Computed values

BST50 (Cm, #8), under biaxial strain of +1.5% in the (001) plane | r2SCAN (remark: without LO-TO splitting) | highest Γ-point phonon frequency: 732 cm⁻¹